AgPtCrF$_6$ (space group P31c, #159) | r2SCAN | calculated gap between occupied and unoccupied bands at the sampled k-points (may overestimate the band gap, reported as 0 below 0.1 eV) 1.65 eV
FeMn$_2$F$_{10}$ (space group Pc, #7) | r2SCAN | calculated gap between occupied and unoccupied bands at the sampled k-points (may overestimate the band gap, reported as 0 below 0.1 eV) 0.83 eV